Calculations on a 2D slab of W2MoS5Se (uniaxially strained by +0.5% along a shortest lattice vector) with GFN1-xTB (tight binding) yield an energy relative to the unstrained cell of 0.235 meV/atom and a uniaxial stress, positive in tension of 0.492 N/m.